Simulation summary

Crystal  Space group  Case  Functional  Remark  Result
zinc blende gallium(III) phosphide  -  Hf dopant on a Ga site, charge 0, spin 1/2, about D2 symmetry, nucleus: Ga with 4 P at 2.35 to 2.37 Å, 3.92 Å from the atom with the most spin, mean of 4 alike  r2SCAN on HSE06 geometries  the isotropic part lacks core polarization; in a test radical the isotropic part was over 25% off the all-electron value  isotropic ⁶⁹Ga hyperfine coupling a 245 MHz; axial ⁶⁹Ga hyperfine coupling b (A∥ = a + 2b) 4.98 MHz
gaseous MoCl(NCMe)2⁺  -  quintet, rearranged, cation of: bis(acetonitrile)chloromolybdenum  B2GP-PLYP-D3(BJ)//ωB97X-D3(BJ)  -  electronic energy of the triplet relative to the quintet 0.31 eV
Ga2O3 (amorphous)  -  O atom (bonded to 3 Ga; 3.11 Å from the defect) at interstitial H (charge -1; as H on metal; nearest metals Ga at 1.5 Å, Ga at 2.4 Å, Ga at 3.1 Å, Ga at 3.2 Å and Ga at 3.3 Å)  HSE06 on r2SCAN geometries  such values missed their lab check; a learned potential made the glass; usually not the lowest form at this charge  quadrupole coupling C_Q of ¹⁷O 5.46 MHz
HfZrO4  Pc  C on O's site next to Ti on Hf's site, polar orthorhombic phase, Hf and Zr in alternate (001) planes, charge +1, spin 1/2, on the O site with 2 Hf and 1 Zr at a mean 2.11 Å, about C1 symmetry, nucleus: Ti with 6 O at 1.96 to 2.33 Å and 1 C at 2.02 Å, part of the defect, 2.02 Å from the atom with the most spin  DD-PBE0 on HSE06 geometries  this charge is never the stable one  net spin on the atom (in its Voronoi cell) -0.040 electrons